DFT results

gaseous MnI(CO)5⁻, doublet, anion of: pentacarbonyliodomanganese
functional: ωB97X-D3(BJ)
largest ∠C–Mn–I: 180 °